First-principles data

Sr₃BiV₃O₁₂ (C2/m); r2SCAN shifted to the HSE06 gap; RI at 589 nm (vibration direction 11° from a): 2.11; refractive index n_b at 589 nm: 2.14; refractive index at 38° from [001] at a wavelength of 589 nm: 2.15
CsRbTlSb (Imm2); r2SCAN+rVV10 shifted to the HSE06 gap; n (E ∥ a, λ = 589 nm): 3.54; refractive index n_b at 589 nm: 2.05; n_c(589 nm): 2.42
Li4MnV3(PO4)4 (Pm); r2SCAN+U shifted to the HSE06 gap; refractive index n_b at 589 nm: 1.71; refractive index at 7° from [001] at a wavelength of 589 nm: 1.72; refractive index at 589 nm nearly normal to the bc plane: 1.73
C₂₀H₃₄N₄O₄S₂ (P1̄); r2SCAN+rVV10 shifted to the HSE06 gap; index of refraction at 35° to the b-axis for a wavelength of 589 nm: 1.55; refractive index at 46° from [001] at a wavelength of 589 nm: 1.77; RI at 589 nm (vibration direction 37° from a): 1.81
MgFeCl₅ (C2/c); r2SCAN+U+rVV10 shifted to the HSE06 gap; RI at 589 nm (vibration direction 29° from a): 1.87; refractive index n_b at 589 nm: 1.89; refractive index at 58° from [001] at a wavelength of 589 nm: 1.92
RbAuF₄ (I4/mcm); r2SCAN shifted to the HSE06 gap; ordinary-ray index of refraction at a wavelength of 589 nm: 1.54; n_c(589 nm): 1.62
Li₆Mn₂O₇ (P1̄); r2SCAN+U shifted to the HSE06 gap; refractive index at 32° from [001] at a wavelength of 589 nm: 2.11; index of refraction at 49° to the b-axis for a wavelength of 589 nm: 2.21; RI at 589 nm (vibration direction 42° from a): 2.24
Sr₄CuZnW₂O₁₂ (P4/m); r2SCAN shifted to the HSE06 gap; ordinary-ray index of refraction at a wavelength of 589 nm: 2.13; n_c(589 nm): 2.02